Relaxed structures from a DFT study of interstitial O near the interface of amorphous HfO2 on amorphous InGaZn4O7

They can include metastable forms and reference structures, such as a clean host or a free molecule. Learned potentials proposed many of the starting structures, and made any amorphous part.

A periodic cell (Ga11Hf40In11O158Zn44), relaxed in HSE06:
264
Lattice="11 0 0 0 11 0 0 0 26.5684" pbc="T T T"
O 4.412 8.569 0.131
In 2.334 2.618 0.488
O 2.954 6.409 0.505
O 0.06 7.041 0.549
O 6.75 8.868 1.031
O 9.748 9.399 0.978
Zn 0.105 10.892 0.968
Zn 7.318 6.977 1.084
O 1.87 10.005 1.094
O 1.427 4.321 1.258
O 6.059 5.484 1.283
Zn 2.729 8.3 1.262
O 5.142 10.83 1.616
Zn 5.941 1.591 1.723
Zn 4.317 6.016 1.927
In 8.06 10.209 1.896
Zn 3.259 10.945 2.132
Zn 10.171 7.73 2.187
O 10.6 1.169 2.307
O 2.651 1.796 2.38
O 5.309 3.177 2.454
O 7.709 1.129 2.575
Zn 5.448 8.984 2.59
O 8.776 3.929 2.739
Zn 6.833 4.324 2.664
O 8.446 7.022 2.679
O 4.012 7.767 2.822
Ga 9.167 2.176 2.951
Zn 1.413 5.054 3.01
Zn 0.971 1.802 3.504
O 3.396 5.337 3.553
O 0.112 6.403 3.64
In 3.699 3.164 3.716
O 6.933 9.718 3.72
O 10.15 9.083 3.979
O 3.888 10.554 4.011
In 8.959 5.61 4.112
O 1.646 3.453 4.313
Zn 5.707 0.115 4.42
O 6.976 4.848 4.578
Ga 3.472 6.966 4.597
O 2.089 8.339 4.585
O 9.833 1.844 4.689
Zn 10.175 10.922 4.698
Ga 0.331 7.864 4.773
Zn 8.213 8.786 4.82
O 4.992 2.065 5.007
O 1.23 0.29 5.051
Ga 2.656 10 5.185
Zn 6.342 3.342 5.534
O 4.952 7.382 5.628
O 8.197 7.106 5.71
Zn 1 4.654 5.786
O 9.988 4.94 5.848
Zn 6.413 6.14 6.008
O 8.84 10.34 6.103
Zn 9.528 3.056 6.183
O 2.353 6.051 6.151
O 5.951 10.823 6.4
Ga 1.142 1.365 6.581
O 0.038 7.881 6.586
Zn 4.638 1.31 6.757
O 7.702 2.406 6.785
Zn 5.234 8.911 6.816
Ga 7.64 0.482 6.934
O 0.494 3.033 6.908
O 5.339 4.536 6.898
O 3.223 9.462 6.892
O 2.809 1.093 7.333
In 9.417 6.523 7.338
Zn 10.208 9.562 7.384
Zn 3.664 5.328 7.452
Zn 1.946 7.681 7.54
O 0.016 0.364 7.654
O 7.647 5.478 8.06
O 6.224 8.311 8.399
O 5.188 2.037 8.499
In 6.544 3.675 8.453
Ga 2.64 10.478 8.472
O 7.652 0.248 8.74
Zn 0.645 3.918 8.696
O 10.698 5.607 8.727
O 3.419 6.91 8.746
O 9.328 8.405 8.739
O 1.352 9.167 8.796
O 2.603 4.178 8.906
Zn 3.296 2.383 9.21
Ga 0.228 0.962 9.395
Zn 5.726 0.531 9.586
In 6.749 6.496 9.616
O 4.156 10.257 9.616
Zn 4.546 8.316 9.664
O 2.033 0.831 9.781
O 10.675 2.631 9.79
In 7.663 9.363 9.825
O 5.341 4.957 10.058
In 10.854 8.976 10.266
Zn 8.252 1.373 10.439
O 7.347 3.142 10.424
In 3.293 5.581 10.413
O 10.093 10.94 10.362
Ga 10.293 5.955 10.457
O 8.456 6.139 10.884
O 6.229 8.061 10.909
O 0.51 7.191 11.049
O 6.894 0.042 11.088
O 4.046 2.159 11.054
Zn 5.559 3.403 11.388
In 3.35 0.062 11.548
O 8.969 8.922 11.492
Zn 8.457 4.289 11.619
O 3.747 7.362 11.558
Zn 10.768 2.651 11.747
O 10.484 4.593 11.699
O 1.599 9.948 11.951
Zn 2.032 8.081 12.098
O 2.436 4.771 12.152
O 9.092 1.637 12.306
Zn 9.468 10.669 12.251
Zn 2.752 2.765 12.407
Zn 8.312 7.423 12.525
Ga 5.187 8.044 12.573
O 4.764 9.84 12.599
O 1.045 1.921 12.956
Zn 6.424 10.855 12.955
Zn 0.6 5.514 13.059
O 5.176 4.051 13.216
O 6.545 7.058 13.403
O 3.76 1.004 13.475
O 8.219 4.14 13.544
O 1.474 7.189 13.714
Zn 1.075 10.919 13.703
O 6.574 1.665 13.821
Zn 3.51 5.034 13.811
Ga 8.301 2.317 13.889
O 9.575 6.701 13.875
O 10.234 10.008 13.887
Zn 6.539 5.13 13.976
Zn 10.778 8.15 14.319
O 7.225 9.627 14.274
O 2.962 3.21 14.412
O 10.962 4.328 14.606
O 4.533 8.191 14.626
Zn 4.101 10.312 14.586
Hf 4.834 2.269 14.71
O 2.231 9.773 14.902
Hf 1.124 2.728 14.991
O 9.348 1.574 15.201
Hf 9.304 5.279 15.335
Hf 2.601 7.754 15.398
Hf 8.791 10.364 15.396
O 3.099 5.799 15.531
Hf 6.563 7.896 15.498
O 0.991 0.883 15.571
O 7.312 5.95 15.603
O 4.796 0.724 16.034
O 5.1 3.807 16.093
O 0.669 7.947 16.124
O 8.499 8.394 16.134
O 8.172 3.789 16.209
O 7.561 0.497 16.548
O 10.304 10.015 16.629
O 1.842 3.361 16.773
Hf 1.359 10.312 16.859
O 5.453 6.624 17.002
O 5.889 9.162 16.956
O 9.844 6.057 17.107
Hf 3.422 4.652 17.215
O 2.951 8.776 17.167
Hf 8.748 2.114 17.254
Hf 6.648 4.785 17.403
Hf 10.148 8.066 17.477
Hf 5.88 0.128 17.667
O 10.251 3.519 17.933
O 1.988 0.749 18.035
Hf 4.549 7.979 18.152
O 10.187 1.053 18.288
O 7.317 2.98 18.392
O 3.051 6.285 18.419
Hf 0.935 2.344 18.48
O 4.972 4.355 18.551
O 0.445 9.376 18.623
O 7.764 5.913 18.79
O 4.768 9.92 18.948
O 7.573 0.43 19.014
O 8.823 8.716 18.953
O 2.468 3.797 19.084
Hf 9.687 5.133 19.148
O 5.088 1.522 19.17
O 0.275 6.823 19.309
Hf 9.388 10.688 19.626
O 5.676 7.486 19.83
Hf 4.223 3.229 20.089
Hf 1.867 5.644 20.091
O 0.214 4.411 20.344
Hf 7.74 7.641 20.27
O 0.735 1.833 20.425
Hf 7.321 2.094 20.375
O 8.79 3.705 20.421
Hf 1.099 8.808 20.39
Hf 4.406 0.015 20.549
O 2.456 10.3 20.683
O 2.691 7.531 20.847
O 9.092 1.239 20.902
O 9.095 6.398 20.999
O 5.941 3.496 21.085
O 10.913 10.351 21.069
O 3.411 1.681 21.234
O 3.4 4.804 21.291
O 8.402 9.558 21.302
O 6.247 0.545 21.365
Hf 10.287 2.854 21.478
Hf 4.724 7.449 21.669
O 4.84 9.488 21.834
Hf 1.616 0.758 21.933
O 0.04 8.022 22.086
O 6.801 7.957 22.163
O 1.228 5.824 22.328
O 5.664 5.934 22.623
Hf 6.723 10.029 22.607
O 7.669 2.532 22.74
O 1.358 2.946 22.672
Hf 10.043 6.138 22.763
Hf 10.05 9.893 22.927
Hf 6.368 4.115 22.992
O 10.814 1.07 23.062
O 10.19 4.059 23.136
O 1.452 9.814 23.14
Hf 2.592 4.388 23.16
O 3.711 7.649 23.391
Hf 1.675 7.682 23.397
O 4.448 3.436 23.523
O 8.125 5.447 23.55
O 8.351 10.807 23.609
O 9.034 8.046 23.718
O 2.59 0.953 23.807
O 5.815 0.541 24.07
Hf 7.09 7.13 24.137
Hf 7.704 1.512 24.509
Hf 0.194 2.618 24.537
O 0.079 6.801 24.534
O 6.18 8.942 24.533
Hf 4.267 1.666 24.604
O 2.46 5.898 24.599
O 6.855 3.514 24.995
O 10.72 9.794 24.961
O 1.935 3.565 25.131
Zn 8.782 4.239 25.054
Hf 1.851 10.464 25.12
O 9.362 2.176 25.243
O 5.613 6.115 25.236
O 2.158 8.462 25.263
Hf 3.936 7.179 25.395
O 10.559 4.348 25.719
Hf 9.938 8.091 25.737
O 3.779 0.007 25.771
O 8.214 7.065 25.921
O 0.987 1.173 26.07
Hf 1.088 5.526 26.192
Hf 5.599 10.082 26.192
O 7.513 0.102 26.349
O 4.311 2.775 26.309
Zn 5.604 4.334 26.288
O 6.628 1.253 26.407

A periodic cell (Ga11Hf40In11O158Zn44), relaxed in HSE06:
264
Lattice="11 0 0 0 11 0 0 0 26.5684" pbc="T T T"
O 4.294 8.638 0.192
O 10.902 7.073 0.49
O 3.05 6.323 0.615
Zn 10.837 0.02 0.812
In 1.476 2.554 0.826
O 9.636 9.545 0.835
O 6.714 8.942 0.921
Zn 7.415 7.107 1.134
O 6.243 5.534 1.307
O 1.654 10.239 1.285
Zn 5.877 1.824 1.412
O 1.259 4.491 1.473
O 5.16 10.991 1.52
Zn 2.971 8.093 1.567
In 7.895 10.501 1.588
O 10.818 1.668 1.958
Zn 4.491 5.873 2.021
Zn 3.316 0.09 2.106
O 1.416 9.023 2.063
Zn 10.387 8.082 2.155
O 7.783 1.449 2.287
O 2.601 1.866 2.452
Zn 5.518 9.111 2.527
O 5.347 3.283 2.561
O 8.895 4.14 2.683
Zn 6.925 4.353 2.716
O 8.568 7.306 2.742
Ga 9.272 2.381 2.757
O 4.341 7.678 2.957
Zn 1.48 5.155 3.224
O 7.039 9.94 3.576
Zn 0.955 1.835 3.684
O 3.455 5.371 3.655
O 0.168 6.503 3.695
In 3.716 3.179 3.756
O 3.967 10.532 3.935
O 10.264 9.181 4.007
In 9.082 5.737 4.088
Zn 5.762 0.208 4.387
O 1.712 3.496 4.44
Zn 8.262 8.648 4.365
O 9.959 1.878 4.477
O 7.114 4.877 4.625
Ga 3.643 6.981 4.678
O 2.241 8.302 4.714
Ga 0.436 7.951 4.797
Zn 10.145 10.954 4.756
O 5.022 2.054 5.024
O 1.309 0.319 5.089
Ga 2.756 10.024 5.164
Zn 6.364 3.368 5.493
O 8.296 7.191 5.651
O 10.047 4.96 5.844
O 5.058 7.354 5.786
Zn 1.042 4.671 5.913
Zn 9.565 3.07 6.081
Zn 6.561 6.139 6.094
O 8.926 10.459 6.16
O 2.395 6.044 6.301
O 6.028 10.858 6.372
Ga 1.213 1.357 6.645
O 0.096 7.912 6.602
O 7.774 2.435 6.739
Zn 4.688 1.305 6.781
Zn 5.378 8.99 6.776
O 0.452 2.983 6.928
O 5.367 4.483 6.895
O 3.364 9.596 6.881
Ga 7.688 0.528 6.96
In 9.469 6.564 7.311
O 2.869 1.185 7.427
Zn 10.199 9.561 7.369
Zn 3.732 5.284 7.519
Zn 1.968 7.607 7.588
O 0.186 0.266 7.72
O 7.631 5.543 7.983
In 6.596 3.664 8.428
O 6.359 8.36 8.383
O 5.264 2.024 8.511
Ga 2.677 10.472 8.47
Zn 0.648 3.888 8.722
O 10.68 5.572 8.729
O 7.701 0.276 8.766
O 9.408 8.392 8.755
O 1.507 9.071 8.848
O 2.612 4.152 8.919
O 3.505 6.893 8.865
Zn 3.336 2.361 9.212
Ga 0.266 0.92 9.447
Zn 4.637 8.362 9.484
Zn 5.748 0.538 9.633
In 6.745 6.472 9.614
O 4.202 10.258 9.61
O 2.062 0.769 9.844
O 10.7 2.586 9.813
In 7.722 9.353 9.806
O 5.359 4.909 10.029
In 10.959 8.944 10.283
Zn 8.258 1.366 10.439
O 7.374 3.137 10.405
O 10.135 10.868 10.383
In 3.31 5.515 10.466
Ga 10.278 5.931 10.459
O 8.433 6.128 10.876
O 6.063 7.989 10.872
O 4.083 2.099 11.044
O 0.525 7.129 11.064
O 6.918 10.984 11.103
Zn 5.572 3.363 11.363
O 8.941 8.868 11.489
In 3.331 10.985 11.536
Zn 8.427 4.282 11.637
O 10.424 4.564 11.707
Zn 10.767 2.634 11.77
O 1.596 9.812 11.936
O 2.302 4.61 12.084
O 3.707 6.925 12.067
Zn 2.052 7.963 12.173
Zn 9.427 10.622 12.235
O 9.084 1.605 12.29
Zn 2.749 2.678 12.398
Zn 8.299 7.395 12.549
Ga 5.163 7.955 12.579
O 4.711 9.744 12.59
Zn 6.37 10.789 12.947
O 1.021 1.841 12.97
Zn 0.545 5.46 13.077
O 5.142 4.022 13.168
O 6.541 7.037 13.427
O 3.718 0.946 13.454
O 8.176 4.107 13.557
Zn 3.476 5.11 13.633
Zn 1.043 10.868 13.694
O 6.538 1.625 13.782
O 1.385 7.129 13.78
Ga 8.266 2.278 13.857
O 9.549 6.664 13.883
O 10.198 9.979 13.879
Zn 6.486 5.094 13.977
Zn 10.739 8.129 14.341
O 7.162 9.598 14.29
O 2.948 3.203 14.402
O 10.92 4.271 14.637
Zn 4.069 10.268 14.609
Hf 4.802 2.241 14.677
O 4.509 8.208 14.724
O 2.179 9.731 14.897
Hf 1.128 2.696 14.98
O 9.294 1.532 15.181
Hf 9.272 5.267 15.353
O 3.091 5.763 15.443
Hf 2.571 7.721 15.426
Hf 8.737 10.333 15.377
Hf 6.502 7.853 15.531
O 0.969 0.863 15.595
O 7.261 5.901 15.614
O 4.767 0.697 16.015
O 5.088 3.774 16.034
O 8.468 8.352 16.111
O 8.185 3.769 16.23
O 0.639 7.951 16.163
O 7.534 0.464 16.555
O 10.245 10.002 16.62
O 1.814 3.318 16.805
Hf 1.3 10.282 16.866
O 5.376 6.575 17.013
O 5.866 9.107 17.011
Hf 3.371 4.631 17.12
O 9.814 6.035 17.133
Hf 8.722 2.077 17.219
O 2.895 8.772 17.192
Hf 6.583 4.713 17.37
Hf 10.089 8.044 17.468
Hf 5.84 0.074 17.667
O 1.927 0.706 18.077
O 10.231 3.513 18.056
Hf 4.468 7.929 18.187
O 10.135 1.037 18.295
O 7.227 2.849 18.322
O 2.97 6.226 18.312
Hf 0.891 2.309 18.51
O 4.869 4.258 18.492
O 0.311 9.404 18.648
O 7.665 5.792 18.729
O 8.739 8.666 18.918
O 7.474 0.274 19.018
O 4.714 9.884 18.961
O 5.077 1.487 19.21
O 2.304 3.801 19.205
Hf 9.528 5.096 19.184
O 0.297 6.87 19.337
Hf 9.348 10.606 19.568
O 5.636 7.442 19.835
Hf 4.168 3.227 20.083
Hf 1.836 5.679 20.073
Hf 7.184 1.975 20.311
Hf 7.652 7.715 20.314
O 8.624 3.627 20.373
Hf 1.049 8.762 20.371
O 0.613 1.996 20.513
Hf 4.331 10.969 20.549
O 2.748 7.572 20.609
O 2.376 10.304 20.575
O 10.922 4.671 20.717
O 8.963 1.119 20.843
O 8.963 6.404 20.92
O 5.878 3.406 21.1
O 10.861 10.339 21.057
O 3.308 1.662 21.168
O 3.558 4.993 21.179
O 8.344 9.512 21.285
O 6.134 0.51 21.433
Hf 9.994 2.733 21.555
Hf 4.673 7.391 21.663
Hf 1.562 0.71 21.836
O 4.681 9.45 21.894
O 10.94 7.988 22.06
O 6.682 8.007 22.176
O 1.391 5.943 22.284
Hf 10.211 5.895 22.445
O 5.731 5.888 22.628
O 7.826 2.525 22.667
Hf 6.537 10.055 22.746
Hf 9.854 9.864 22.845
O 10.827 1.172 22.937
O 1.738 3.275 22.956
Hf 6.528 4.07 22.954
O 1.603 9.723 23.024
Hf 2.955 4.703 23.13
O 10.283 3.942 23.182
O 8.256 5.493 23.425
O 3.557 7.281 23.35
Hf 1.524 7.696 23.46
O 4.611 3.489 23.62
O 8.249 10.887 23.558
O 2.357 0.992 23.775
O 8.799 8.285 23.782
Hf 7.082 7.075 24.089
O 5.691 0.571 24.229
O 10.922 6.73 24.428
Hf 0.527 2.504 24.458
O 5.966 8.864 24.53
Hf 7.733 1.512 24.647
Hf 4.036 1.895 24.839
O 2.415 5.735 24.816
O 10.746 9.697 24.756
O 7.164 3.58 24.949
Zn 9.117 4.149 24.876
Hf 1.808 10.431 24.997
O 9.514 2.105 25.105
O 5.573 6.118 25.243
O 2.128 8.413 25.277
Hf 3.902 7.18 25.469
O 2.395 2.952 25.574
Hf 9.822 8.089 25.627
O 10.973 4.123 25.715
O 3.626 0.052 25.785
O 8.16 7.006 25.892
O 0.799 0.965 25.98
Hf 5.512 10.178 26.079
O 7.242 0.375 26.306
Zn 5.911 4.414 26.25
O 5.102 2.609 26.355
Hf 1.086 5.635 26.391

A periodic cell (Ga11Hf40In11O158Zn44, charge -2), relaxed in HSE06:
264
Lattice="11 0 0 0 11 0 0 0 26.5684" pbc="T T T"
O 4.405 8.636 0.179
In 2.178 2.662 0.519
O 2.93 6.493 0.525
O 10.994 7.083 0.54
O 9.845 9.436 0.994
Zn 0.197 10.904 1.024
Zn 7.335 7.007 1.122
O 6.745 8.849 1.062
O 1.345 4.393 1.282
O 6.085 5.52 1.332
Zn 2.771 8.354 1.312
O 1.868 10.002 1.409
Zn 5.949 1.692 1.47
In 8.06 10.363 1.574
O 5.207 10.871 1.645
Zn 4.327 6.081 1.902
Zn 3.34 0.005 2.153
O 7.806 1.299 2.215
O 10.737 1.363 2.191
Zn 10.22 7.818 2.196
O 2.682 1.847 2.39
O 5.389 3.158 2.497
Zn 5.507 9.056 2.579
O 8.833 4.02 2.708
Zn 6.871 4.334 2.673
Ga 9.24 2.252 2.808
O 8.462 7.148 2.788
O 4.114 7.793 2.888
Zn 1.447 5.08 3.038
Zn 1.022 1.804 3.543
O 3.425 5.36 3.552
O 7.048 9.88 3.636
In 3.746 3.182 3.693
O 0.134 6.417 3.669
O 10.23 9.096 3.986
In 9.022 5.615 4.115
O 3.931 10.598 4.061
O 1.692 3.47 4.344
Zn 5.763 0.15 4.391
Zn 8.226 8.606 4.44
O 9.791 1.844 4.59
O 7.039 4.85 4.602
Ga 3.551 6.988 4.59
O 2.142 8.328 4.625
Zn 10.113 10.927 4.688
Ga 0.378 7.873 4.796
O 5.018 2.075 5.02
O 1.239 0.297 5.061
Ga 2.681 10.01 5.184
Zn 6.365 3.346 5.52
O 8.248 7.13 5.687
O 4.995 7.361 5.688
Zn 1.032 4.64 5.809
O 10.021 4.925 5.862
Zn 6.481 6.136 6.043
Zn 9.54 3.031 6.12
O 8.885 10.402 6.132
O 2.37 6.042 6.189
O 5.973 10.824 6.404
Ga 1.169 1.331 6.607
O 0.072 7.882 6.609
Zn 4.656 1.3 6.751
O 7.726 2.411 6.797
Zn 5.283 8.931 6.812
Ga 7.656 0.481 6.945
O 0.479 2.985 6.906
O 5.362 4.514 6.906
O 3.242 9.47 6.904
In 9.445 6.527 7.323
Zn 10.164 9.548 7.348
O 2.838 1.103 7.371
Zn 3.698 5.317 7.447
Zn 1.991 7.67 7.54
O 0.119 0.279 7.705
O 7.648 5.495 8.031
In 6.579 3.654 8.441
O 6.252 8.314 8.412
O 5.217 2.023 8.503
Ga 2.657 10.457 8.486
Zn 0.646 3.885 8.689
O 10.687 5.57 8.727
O 9.346 8.392 8.745
O 7.668 0.241 8.757
O 3.47 6.881 8.76
O 2.605 4.154 8.905
O 1.447 9.095 8.873
Zn 3.319 2.364 9.203
Ga 0.257 0.928 9.429
Zn 5.745 0.521 9.595
In 6.751 6.483 9.611
O 4.185 10.244 9.627
Zn 4.56 8.303 9.671
O 2.059 0.804 9.814
O 10.688 2.596 9.797
In 7.672 9.346 9.833
O 5.361 4.933 10.061
In 10.873 8.948 10.255
O 7.366 3.119 10.42
In 3.309 5.551 10.412
O 10.112 10.911 10.39
Zn 8.267 1.347 10.459
Ga 10.288 5.923 10.455
O 8.451 6.108 10.879
O 6.227 8.035 10.918
O 6.907 0.019 11.104
O 4.064 2.143 11.05
O 0.498 7.157 11.056
Zn 5.571 3.38 11.384
O 8.976 8.89 11.494
In 3.361 0.031 11.55
Zn 8.451 4.263 11.633
O 3.752 7.324 11.579
O 10.473 4.559 11.697
Zn 10.757 2.62 11.761
O 1.608 9.912 11.953
O 2.429 4.733 12.133
Zn 2.03 8.043 12.098
O 9.091 1.599 12.336
Zn 9.467 10.628 12.275
Zn 2.747 2.728 12.395
Zn 8.322 7.394 12.529
Ga 5.19 8.013 12.594
O 4.781 9.817 12.604
O 1.044 1.879 12.945
Zn 6.441 10.829 12.976
Zn 0.569 5.489 13.068
O 5.167 4.028 13.21
O 6.566 7.03 13.406
O 3.756 0.978 13.463
O 8.201 4.096 13.547
O 1.478 7.144 13.708
Zn 1.079 10.87 13.698
O 6.57 1.645 13.832
Zn 3.486 5 13.794
Ga 8.306 2.277 13.937
O 9.59 6.642 13.86
O 10.24 9.958 13.906
Zn 6.524 5.104 13.984
Zn 10.774 8.096 14.348
O 7.257 9.607 14.283
O 2.945 3.176 14.401
O 10.947 4.269 14.59
O 4.549 8.153 14.606
Zn 4.099 10.282 14.579
Hf 4.824 2.255 14.707
O 2.237 9.719 14.877
Hf 1.11 2.674 14.991
O 9.374 1.539 15.235
Hf 9.283 5.213 15.327
Hf 2.616 7.712 15.391
Hf 8.823 10.317 15.439
O 3.102 5.757 15.517
Hf 6.587 7.875 15.514
O 1.01 0.822 15.552
O 7.306 5.911 15.602
O 4.777 0.696 16.017
O 5.082 3.77 16.093
O 0.688 7.879 16.121
O 8.521 8.348 16.133
O 8.146 3.723 16.209
O 7.55 0.469 16.529
O 10.339 9.949 16.674
O 1.822 3.324 16.764
Hf 1.386 10.259 16.863
O 5.457 6.628 16.991
O 5.907 9.152 16.957
O 9.822 5.995 17.067
O 2.989 8.766 17.123
Hf 3.399 4.63 17.22
Hf 8.708 2.072 17.329
Hf 6.649 4.779 17.422
Hf 10.209 7.975 17.531
Hf 5.859 0.135 17.656
O 1.983 0.719 18.023
O 10.229 3.472 17.974
Hf 4.553 7.966 18.158
O 10.194 1.005 18.293
O 3.026 6.282 18.387
Hf 0.927 2.31 18.486
O 7.334 3.053 18.454
O 4.957 4.375 18.54
O 0.596 9.239 18.613
O 7.764 5.926 18.772
O 8.853 8.721 18.935
O 4.757 9.927 18.921
O 7.582 0.546 18.965
O 5.044 1.544 19.119
O 2.446 3.808 19.074
Hf 9.663 5.108 19.159
O 0.167 6.705 19.201
Hf 9.323 10.694 19.651
O 5.668 7.47 19.824
Hf 4.212 3.267 20.106
Hf 1.83 5.653 20.093
Hf 7.734 7.668 20.282
O 0.746 1.845 20.426
O 0.202 4.414 20.373
Hf 4.4 0.049 20.516
Hf 7.311 2.145 20.471
O 8.779 3.735 20.502
Hf 1.146 8.914 20.457
O 2.448 10.396 20.665
O 2.668 7.545 20.784
O 9.086 1.264 20.92
O 9.075 6.422 21.014
O 10.856 10.382 21.043
O 5.914 3.548 21.097
O 3.425 1.728 21.215
O 8.332 9.56 21.236
O 6.24 0.532 21.292
O 3.367 4.834 21.294
Hf 10.305 2.862 21.496
Hf 4.711 7.422 21.678
O 4.808 9.475 21.754
Hf 1.657 0.841 21.985
O 0.017 8.052 22.097
O 6.771 7.953 22.159
O 1.205 5.851 22.351
Hf 6.641 10.047 22.609
O 1.355 2.974 22.665
O 5.634 5.934 22.677
O 7.545 2.483 22.789
Hf 9.996 6.156 22.794
Hf 10 9.933 22.914
O 10.821 1.105 23.073
Hf 6.36 4.078 23.068
O 10.171 4.065 23.15
O 1.491 9.862 23.053
Hf 2.584 4.407 23.218
Hf 1.624 7.709 23.43
O 3.646 7.67 23.35
O 8.31 10.846 23.506
O 4.42 3.439 23.581
O 8.106 5.455 23.568
O 8.979 8.075 23.714
O 2.668 1.013 23.8
O 5.747 0.453 23.94
Hf 7.039 7.129 24.147
Hf 0.072 2.684 24.549
O 5.998 8.864 24.505
O 2.443 5.965 24.632
O 0.029 6.839 24.554
Hf 7.594 1.339 24.748
Hf 4.36 1.701 24.806
O 10.725 9.803 24.871
Hf 1.859 10.555 25.015
O 6.834 3.564 25.081
O 1.767 3.671 25.129
Zn 8.672 4.252 25.172
O 9.28 2.182 25.28
O 5.565 6.155 25.283
O 2.144 8.555 25.254
Hf 3.935 7.304 25.396
Hf 9.875 8.169 25.74
O 3.7 0.019 25.821
O 10.451 4.408 25.768
O 8.187 7.084 25.932
O 0.966 1.179 26.053
O 5.974 1.369 26.134
O 7.713 10.673 26.055
Hf 1.034 5.573 26.19
Hf 5.679 10.15 26.174
O 4.071 3.048 26.347
Zn 5.519 4.405 26.313
